At the r²SCAN+rVV10 level, AmO8Tc2 [P-3m1, trigonal] shows a magnetic moment of 0.64 μB/atom.
At the DFT (r2SCAN) level, AsO2Sc4 [Cccm, orthorhombic] shows a states at the Fermi level per eV per atom of its element (Sc 3d) of 0.63, a states at the Fermi level per eV per atom of its element (As 4s) of 0.005, a states at the Fermi level per eV per atom of its element (As 4p) of 0.096 and a states at the Fermi level per eV per atom of its element (O 2p) of 0.064.
At the r²SCAN+U level, Rb5UO5 [C2/m] shows an interband ε2 (0.5 eV) of 1.4, an interband ε2 (0.75 eV) of 0.45, an interband ε2 (1 eV) of 0.33, an interband ε2 (1.25 eV) of 0.21, an interband ε2 (1.5 eV) of 0.23 and an interband ε2 (2 eV) of 0.70.
At the DFT (r2SCAN) level, Au4Ca2Zn3 [Cmce, orthorhombic] shows an interband ε2 (0.5 eV) of 152, an interband ε2 (0.75 eV) of 76, an interband ε2 (1 eV) of 44, an interband ε2 (1.25 eV) of 30, an interband ε2 (1.5 eV) of 23 and an interband ε2 (2 eV) of 13.